DFT results

Calculations on monoclinic gadolinium silver bromide GdAg3Br6 (C2, monoclinic) with r2SCAN+rVV10 yield a compression modulus of 24 GPa.
With r2SCAN, we obtain for orthorhombic lanthanum zinc arsenide LaZn3As3 (Pnma, orthorhombic) a compression modulus of 70 GPa.
Calculations on orthorhombic palladium copper antimonide Pd4Cu3Sb (Pmma, orthorhombic) with r2SCAN+rVV10 yield a compression modulus of 173 GPa.
With r2SCAN, we obtain for Rh4Al13 (C2/m) a compression modulus of 135 GPa.
With r2SCAN, we obtain for orthorhombic strontium niobium oxide Sr2NbO4 (Cmce, orthorhombic) a compression modulus of 140 GPa.
Calculations on monoclinic CaSi7N10 (Pc, monoclinic) with r2SCAN yield a compression modulus of 165 GPa.
Calculations on triclinic Mo8HgCa7Ba8F56 (P1, triclinic) with r2SCAN+U yield a compression modulus of 51 GPa.
Calculations on monoclinic calcium magnesium arsenide Ca2Mg2As3 (C2/m, monoclinic) with r2SCAN yield a compression modulus of 52 GPa.
Calculations on tetragonal intermetallic Th2Tl (I4/mcm, tetragonal) with PBEsol yield a compression modulus of 75 GPa.
With r2SCAN, we obtain for LuVO3 (Pnma) a compression modulus of 205 GPa.
Calculations on Ruddlesden–Popper TiLaNaO4 (non-spin-polarized) with r2SCAN yield a compression modulus of 123 GPa.
With PBEsol, we obtain for NiGa7Al8Sb16 (P1) a compression modulus of 53 GPa.